DFT results

We ran ωB97M-V//r2SCAN+rVV10 on a full inhibitor layer of FC6H4NH2 (bound by FC6H4NH2 → C6H5NF* + H*, opening a bond of the surface) on SiOCH model surface of methylated a-SiO$_{2}$ (2.8 Si-CH$_{3}$/nm², 1.4 OH/nm²) (lateral cell area 1.45 nm², 3.4 molecules per square nanometre) (remark: r2SCAN+rVV10 missed its lab check on layers' densities and losses; one patch of a glass that a learned potential made; the slab may have a lower form; this layer may not form) and found that its average energy change of the reaction per molecule is -0.56 eV and its energy change on re-adsorption of the most loosely bound inhibitor molecule is -0.42 eV.
We ran optB88-vdW//r2SCAN+rVV10 on a full inhibitor layer of 1-octanethiol (bound by OctSH → C8H17S* + ½ H2) on clean Mo(110) surface (lateral cell area 1.54 nm², 5.9 molecules per square nanometre) (remark: r2SCAN+rVV10 missed its lab check on layers' densities and losses) and found that its average energy change of the reaction per molecule is -3.09 eV and its energy change on re-adsorption of the most loosely bound inhibitor molecule is -3.68 eV.
We ran optB88-vdW//r2SCAN+rVV10 on a full inhibitor layer of hexanethiol (bound by HexSH + OH* → C6H13S* + H2O) on amorphous Al$_{2}$O$_{3}$ surface with an OH density of 7.2 nm⁻² (lateral cell area 1.11 nm², 4.5 molecules per square nanometre) (remark: r2SCAN+rVV10 missed its lab check on layers' densities and losses; one patch of a glass that a learned potential made; the slab has a lower form) and found that its average energy change of the reaction per molecule is -0.25 eV and its energy change on re-adsorption of the most loosely bound inhibitor molecule is -0.37 eV.
We ran HSE06-D3(BJ)//r2SCAN+rVV10 on a full inhibitor layer of CF3COOH (bound by CF3COOH + NH2* → C2O2F3* + NH3) on a-Si$_{3}$N$_{4}$ surface bearing 4.3 NH$_{2}$ groups and 4.3 NH groups per nm² (lateral cell area 1.16 nm², 3.4 molecules per square nanometre) (remark: r2SCAN+rVV10 missed its lab check on layers' densities and losses; one patch of a glass that a learned potential made; the slab has a lower form) and found that its average energy change of the reaction per molecule is -0.56 eV and its energy change on re-adsorption of the most loosely bound inhibitor molecule is -0.28 eV.